DFT results

Formula & Symmetry & Method & Computed bandgap energy [eV] \\
\hline
CaLa2Au6 & P6/mmm & hybrid DFT (HSE06) & 0.0 \\
Pt6Pd5Ga & Immm & DFT-LDA & 0.0 \\